First-principles data

1. Mg3Cs4GeI12(10-14) surface (space group #166): r²SCAN+rVV10 specific surface energy 0.20 J m-2
2. ordered MgHf0.25Ti0.75N2 (space group #10): an optimally tuned hybrid (PBE-based) optimally tuned short-range exact-exchange fraction 18.2 %, spatial spread of the Wannier orbital on which the hybrid functional is tuned 1.73 Å²